Computed values

Within the study of adsorption in BEEF-vdW (on RPBE's structures), the (0001) surface of Pt33Te31 (space group R3m) (slab: large) is found to have a BEEF-vdW uncertainty in the adsorption energy of OH of 0.20 eV, a BEEF-vdW uncertainty in the adsorption energy of OOH of 0.38 eV and a BEEF-vdW ensemble uncertainty in the adsorption energy difference between OH and OOH of 0.20 eV.
The (100) surface of Pt4CuAg2Au5 (space group Amm2) (slab: large) was studied in the study of adsorption in BEEF-vdW (on RPBE's structures), where its BEEF-vdW uncertainty in the adsorption energy of OH equals 0.18 eV, its BEEF-vdW uncertainty in the adsorption energy of OOH equals 0.33 eV and its BEEF-vdW ensemble uncertainty in the adsorption energy difference between OH and OOH equals 0.16 eV.